DFT results

ZrSiO4 (zirconium silicate) (#13) (at p = 1.5 GPa) was studied in DFT-PBE, where its longest O bond length in the first coordination shell equals 1.793 Å and its volume change equals -0.923 %.
ZnO (zinc oxide) ([0001] axis strained uniaxially by +1.5%) was studied in PET-OMAD-S (machine-learned potential), where its strain energy equals 1.155 meV per atom and its σ_uniaxial (tensile > 0) equals 2.119 GPa.